Calculated properties

RPBE on rescaled r²SCAN geometries run on WC (tungsten carbide) (P6̄m2), freestanding 0.71-nm-thick (0001)-oriented thin film, 5 atomic layers, W-terminated on both sides, ordered O adlayer of 6.8 atoms/nm² on the top surface, T = 300 K, transport along [11̄00] (remark: not checked against measurements) finished: width-normalized ballistic conductance at ΔEF = -0.2 eV = 4.85 G₀/nm, width-normalized ballistic conductance at ΔEF = -0.1 eV = 4.62 G₀/nm, width-normalized ballistic conductance at ΔEF = +0.1 eV = 4.18 G₀/nm, width-normalized ballistic conductance at ΔEF = +0.2 eV = 3.96 G₀/nm
PBEsol run on SiO₂(101) (α-cristobalite, 4.9 single silanols/nm²), band of the symmetric Si-O stretch of O bonded to C and Si (mixed with the skeletal bend at Si bonded to C and three O; one mode per cell) at the reacting site after the step O-H* + Si(nPr)(OMe)3 → O-Si(nPr)(OMe)2* + MeOH, cell area 1.6 nm² (remark: not checked against measurements; the product may have lower forms) finished: IR band intensity per simulation cell (electric field along the surface normal) = 18 km/mol
PBEsol on HSE06 geometries run on m-ZrO₂, Sc_Zr–Cl_O center, charge -1, spin 1/2, on the O site with 3 Zr at a mean 2.09 Å, about C1 symmetry, nucleus: O with 4 Zr at 2.11 to 2.30 Å, 2.11 Å from the atom with the most spin finished: ¹⁷O hyperfine coupling (Axx + Ayy + Azz)/3 = 2.19 MHz, anisotropic ¹⁷O hyperfine coupling constant b (A∥ = a + 2b) = -5.64 MHz, ¹⁷O quadrupolar coupling constant CQ = -0.32 MHz, net spin within the atom's Voronoi cell = 0.065 electrons
r²SCAN+rVV10 run on Ru(10-10) with 9.8 F per nm² on its terrace, etch step *RuO2 + *F → RuO2F(g) (the Ru is an adatom, and takes F from the terrace), 0.92 nm² cell (remark: r2SCAN+rVV10's magnetism here may be an artefact) finished: interatomic Ru-F distance in the activated complex (bond made by the reaction) = 2.38 Å, Ru-F separation at the saddle point (bond broken in the reaction) = 2.06 Å, lower bound on the magnitude of the transition-state imaginary frequency = 94 cm⁻¹
RPBE on r²SCAN geometries run on Sb_Ni in a-Ni₅₀Ta₅₀, mean of the per-site values (remark: the same calculation in r2SCAN missed its lab check; a learned potential made the glass; some hops end in hardly any well; only 2 sites gave a value; sites were chosen for an easy hop of the host's atom) finished: vacancy-mechanism activation energy referenced to Ni self-diffusion, ΔEm − Eb with Eb positive for attraction = -0.54 eV
HSE06 run on monoclinic HfO2 (P21/c), Nb on Hf's site next to interstitial O, charge 0, spin 1/2, about C1 symmetry, nucleus: O with 1 O at 2.03 Å and 3 Hf at 2.08 to 2.20 Å, 2.03 Å from the atom with the most spin (remark: this charge is never the stable one) finished: p-projected spin magnetization within the atom's PAW sphere = 0.339 electrons
rev-vdW-DF2 run on 4H-SiC(0001) with 1 ML of H atop the surface Si atoms, band of the torsion of CH3 bonded to N (mixed with the skeletal bend at Hf bonded to three N and Si; rock of CH3 bonded to N; 4 modes per cell) at the reacting site after the step Si-H* + Hf(NMe2)4 → Si-Hf(NMe2)3* + HNMe2, cell area 1.0 nm² (remark: the product may have lower forms) finished: intensity-weighted band center in the harmonic approximation = 342 cm⁻¹
r2SCAN run on La replacing Hf in the TiN(001)/m-HfO₂(010)/TiN(001) stack with 7.5 additional O per square nanometre, interface #2, 10.8 Å from the electrode's outermost atomic layer, in the monoclinic phase of HfO₂, CN = 7 (O), 9.4×10¹³/cm² (remark: one site in one model; not checked against measurements) finished: defect formation energy with EF fixed at the electrode's Fermi level and bulk dhcp La and hcp Hf as reservoirs = 2.01 eV
PBE0-D3(BJ) on r²SCAN+rVV10 geometries run on TiO₂ glass, reaction Ti-O + HCl → Ti-Cl + H-O of one molecule with one Ti-O bond, one bond selected for low ETS, r = 1.92 Å, CN(attacked Ti) = 5 O, CN(leaving O) = 3 Ti, θ(Ti–O–Ti) = 101° and 131° relative to the bond (remark: the same calculation in r2SCAN+rVV10 missed its lab check on reaction energies; a learned potential made the glass; other bonds change too; the search is unsure in glasses with a metal; the attacked bond doesn't fully break) finished: product-state energy with the free molecule plus empty glass as the zero of energy (negative = more stable) = -0.05 eV
rev-vdW-DF2 run on adsorbate-free Pt(111) surface, ordered monolayer of the phosphonic acid C10H6F17O3P (R-PO(OH)2 → RPO3H* + ½ H2, R = 1H,1H,2H,2H-perfluorodecyl), Γ = 2.5 molecules nm⁻², 1/cell (remark: this kind of calculation missed its lab check; such tilts were far too large) finished: angle between the chain axis and the surface normal = 55 degrees
PBEsol ΔSCF on r²SCAN+rVV10 geometries run on pristine p(2×2)-reconstructed Si(100) with buckled dimers, surface Si atom (bonded to 3 Si, and to O of the adsorbate; 0.4 Å below the adsorbate-free surface's top heavy atom; one of 2 alike) beside intact adsorbed MoO2Cl2, at a coverage of 0.85/nm² (remark: its lab check passed, but had no case like this; at best metastable, as a reacted form is lower) finished: binding energy Eb of the silicon 2p3/2 level with respect to the vacuum level of the surface without adsorbates (calibrated to one measured line) = 105.08 eV, Si 2p3/2 BE shift from the substrate signal = 0.74 eV
rev-vdW-DF2 run on reaction Rh(C2H4)2(acac)* → Rh(CH3C(O)CHC(CH2)O)(C2H4)2* + H* on Rh(111) precovered with 7.6 CO per nm², 1.57 nm² cell, acac: acetylacetonate (remark: this method missed its lab check on clean surfaces' barriers) finished: reaction barrier measured from the adsorbed reactant = 0.58 eV, coverage-induced shift of the transition-state energy from its clean-surface value, both relative to the gas phase = 0.81 eV
G0W0 from r²SCAN + r²SCAN relaxation energies run on cubic CaF₂, Auᵢ center (remark: a lower state may be missing; the guest may have taken a host atom's site; spin-orbit coupling matters here, and is left out; less sure for a partly filled d or f shell; the host's gap may be too narrow; not converged with the cell's size; not checked against measurements) finished: double donor level (2+/1+) above Ev = 3.37 eV, transition level (1+/1-) above Ev = 6.99 eV
RPBE on rescaled r²SCAN geometries run on CoSi (cobalt silicide) (P2₁3), bound Cl–vacancy pair, with the vacancy on the Si site,, Cl coordination: 7 Co + 3 Si (remark: not checked against measurements; the small cell strains the interstitial, raising its energy) finished: vacancy trapping energy of interstitial chlorine neglecting zero-point energy (positive when trapping is favorable) = 6.28 eV, Eb(Cl–vacancy) for interstitial Cl (positive = bound, incl. r²SCAN ZPE) = 6.31 eV
r²SCAN ΔSCF on r²SCAN+rVV10 geometries run on AlN(101̄0) slab with each top Al terminated by a single OH and each top N by a single H, Cl atom (bonded to Ti; one of 4 alike) of intact adsorbed TiCl4, at a coverage of 1.08/nm² (remark: not checked against measurements; the surface is metastable, as it has a lower form) finished: Cl 2p3/2 core-level shift (CLS) from the line of Cl bound to Ti in gas-phase TiCl₄ = -3.01 eV, initial-state term of ΔEB(Cl 2p3/2) relative to Cl attached to Ti in TiCl₄ gas = -1.89 eV, screening contribution to the Cl 2p3/2 binding energy shift with respect to Cl bound to Ti in gaseous TiCl₄ = -1.12 eV
r²SCAN+rVV10 run on H-covered InN(000-1), reaction GaH(g) + H* → GaH2* (insertion in a surface bond) at a surface N atom, H on three top atoms in four, 1.30 nm² cell finished: qB(reacting N, TS) = -1.41 e, qB(reacting H, TS) = -0.03 e, qB(reacting Ga, TS) = 0.89 e
rev-vdW-DF2 run on *CH₃CCHCCH₂ → *CH₃CCHCCH + *H on Ni₂Al₃(101̄1) (Al-terminated) (remark: this method missed its lab check) finished: reaction barrier measured from the adsorbed reactant = 1.16 eV
r²SCAN+rVV10 run on Y₂O₃ glass, reaction Y-O + HCl → Y-Cl + H-O of one molecule with one Y-O bond, FS of the reaction at a single 2.19 Å bond chosen for low ETS, 6 O around the attacked Y and 3 Y around the leaving O, its other bonds at 113° and 124° to this one (remark: a learned potential made the glass; other bonds change too; the molecule falls apart with no barrier; the attacked bond doesn't fully break) finished: partial charge of the attacked yttrium from Bader analysis = 2.20 e, q_Bader(leaving O) = -1.39 e, Bader charge of the chlorine from the molecule = -0.80 e, QTAIM charge of the transferred H atom = 0.60 e
r²SCAN+rVV10 run on shorted capacitor of wurtzite Al0.67Sc0.33N (0001) on Al(111) and under Ru(0001), 8 cation planes thick, ordered alloy with zigzag chains of the rarer cation, fcc Al and hcp Ru strained to fit the film, abrupt single-domain model, polarized away from the top interface (remark: not checked against measurements) finished: normal component of the zero-field polarization for the geometry of the film's central layers, measured from the centrosymmetric layered hexagonal structure = 104.2 μC/cm², electric displacement field at the center of the film = 103.4 μC/cm², relative change in out-of-plane lattice spacing from bulk to film center at the same in-plane lattice = 0.0 %, mean bulk cation–anion polar displacement along the out-of-plane direction = 0.50 Å
HSE06 band edges on the r²SCAN+rVV10 line-up run on a shorted capacitor of wurtzite AlN (0001) between Ru(0001) electrodes, 8 cation planes thick, hcp Ru strained to fit the film, abrupt single-domain model, with 1/3 N removed for each outermost cation at its top interface, polarized away from the top interface (remark: this method missed its lab check) finished: electron injection barrier at the electrode from which the polarization points away = 2.48 eV, electron SBH at the interface on the head side of the polarization vector = 3.27 eV, hole barrier Φh at the interface with negative bound polarization charge = 3.21 eV, hole barrier height for polarization directed toward the interface = 2.42 eV
CCSD(T)//ωB97X-D3(BJ) run on gas-phase formation of SiH₃OOH and HN(CH₃)₂ from SiH₃N(CH₃)₂ and H₂O₂ by protonolysis (remark: the same calculation in ωB97M-V missed its lab check on activation energies) finished: enthalpy of the singlet transition state relative to the separated reactants at 298 K = 44.1 kJ mol⁻¹
ωB97X-D3(BJ) run on the gas-phase insertion SiHCl3 + SiHCl → SiH2ClSiCl3 finished: bond length r(Si–H) (reactant 1, reacting bond) = 1.47 Å, Mayer bond order of the first reactant's reacting silicon–hydrogen bond = 0.94, first reactant's Hirshfeld charge on silicon = 0.35 e
rev-vdW-DF2//r²SCAN+rVV10 run on silicon (001)-2x1 passivated with hydrogen except at the sites involved, reaction Ge2H5* + H* → GeH2* + GeH4(g) (elimination from an adsorbed fragment; the group's GeH3 leaves with the other site's H, and its Ge atom bonds to that site) at the two atoms of one dimer (Ge-Ge2H5 and Ge-H), 2.36 nm² supercell (remark: not checked against measurements; other bonds change too) finished: reaction energy to the separated products = 1.41 eV, ΔE_rxn to the adsorbed products, prior to product desorption = 1.18 eV, energy required to desorb the gaseous product = 0.24 eV
r²SCAN+rVV10 run on bare amorphous Al2O3, etch step CCl4(g) → CCl3 (near the surface, with no covalent bond to it) + Cl (on 1 Al), with the surface's Al-O formed, where the CCl3 is held as a cation (CCl4 breaking its C-Cl bond), 1.11 nm² cell (remark: one patch of a glass that a learned potential made; so low a frequency is only rough) finished: TS imaginary frequency (lower bound) = 110 cm⁻¹
r²SCAN-D4//ωB97X-D3(BJ) run on gaseous Hf(NMe2)3(SMe), name: tris(dimethylamido)(methanethiolato)hafnium (remark: not checked against measurements; the ion is at best metastable) finished: adiabatic EA = -0.25 eV, vertical detachment energy (VDE) of the anion = 0.47 eV
HSE06 on r²SCAN geometries run on amorphous In-Ga-Zn oxide (In:Ga:Zn = 3:1:1), O atom (bonded to 2 In and 1 Ga; 2.77 Å from the defect) at an O vacancy holding one H (charge +1; as H on metal; the missing O was bonded to 3 In and 1 Zn; nearest metals In at 2.1 Å, In at 2.2 Å, Zn at 2.2 Å, In at 2.4 Å and Ga at 2.9 Å) (remark: such values missed their lab check; a learned potential made the glass) finished: ¹⁷O quadrupole coupling constant (C_Q) = 5.78 MHz
r²SCAN+rVV10 on r²SCAN geometries run on interstitial Be in a-SiN:H with 20 at.% H, q = +2, EF = Eg/2 above the VBM, average of the lowest-energy sites of all cells (remark: not checked against measurements; the glass is a bond-switching model) finished: solution energy relative to bulk Be = 0.67 eV, solution energy relative to an isolated Be atom = -3.21 eV
RPBE on r²SCAN geometries run on RuSi (ruthenium silicide) (Pm3̄m), vacancy-assisted niobium migration, Si-substitutional, in a pair with V_Si, rich limits at Δμi = 0 or zero vacancy formation energy, whichever is reached first, without other compounds (remark: the same calculation in r2SCAN missed its lab check; may not be converged with the cell's size; diffusion in real samples may be far faster) finished: diffusion activation energy at the equilibrium vacancy concentration under Ru-rich conditions = 3.39 eV, diffusion activation energy at the equilibrium vacancy concentration under Si-rich conditions = 3.86 eV
PBEsol on HSE06 geometries run on zinc blende GaP, O_P–Cd_Ga center, charge -1, spin 1/2, about C3v symmetry, nucleus: Ga with 1 O at 2.05 Å and 3 P at 2.38 to 2.40 Å, with the most spin, mean of 3 alike (remark: this charge is never the stable one; probably depends on the cell's size; the isotropic part lacks core polarization) finished: Fermi contact term for ⁶⁹Ga = 556 MHz, ⁶⁹Ga anisotropic hyperfine parameter b (A∥ = a + 2b) = 15.6 MHz
r²SCAN ΔSCF run on amorphous In-Ga-Zn oxide (In:Ga:Zn = 4:1:1), In atom (with a share of the trapped electrons; neighbours O at 2.06, 2.10, 2.15 and 2.35 Å; nearest metal In at 2.97 Å; 1.94 Å from the defect) at an O vacancy (charge 0; the missing O was bonded to 4 In; nearest metals In at 1.6 Å, In at 1.9 Å, In at 2.0 Å, In at 2.7 Å and In at 3.6 Å) (remark: not checked against measurements; a learned potential made the glass) finished: In 3d chemical shift in binding energy, referenced to the average of all In sites in the defect-free film = 0.23 eV
r²SCAN with half a core hole run on amorphous In-Ga-Zn-O (In:Ga:Zn = 2:3:1), O atom (neighbours Ga at 1.81 Å (which has 5 O), Ga at 1.83 Å (5 O), In at 2.09 Å (6 O)), pristine structure from quench run 6, 1 eV line broadening, absolute energy scale set by the measured peak of ZnO (remark: not checked against measurements; a learned potential made the glass) finished: maximum cross-section σ_max of the 1st of 3 O K-edge absorption peaks = 0.76 Mb, maximum cross-section σ_max of O K-edge absorption peak 2 of 3 = 1.00 Mb, photoabsorption cross-section σ at the 3rd of 3 O K-edge peaks = 0.90 Mb
HSE06 run on zinc blende ZnS (F4̄3m), Ir_Zn center, each chemical potential set to the energy per atom of the pure element (remark: a hybrid suits this metal reservoir poorly; not checked against measurements) finished: defect formation energy E^f for a mid-gap Fermi level = 3.43 eV, preferred defect charge q with the electron chemical potential at mid-gap = 0.00 e, formation energy (charge +2, Fermi level at VBM) = 2.17 eV, formation energy (charge +1, Fermi level at VBM) = 2.49 eV, formation energy (charge 0, Fermi level at VBM) = 3.43 eV, formation energy (charge -1, Fermi level at VBM) = 6.01 eV